Computed values

formula; symmetry; theory; formation energy per atom [eV/atom]
KLiMgTe₂; I4̄m2; r²SCAN; -1.2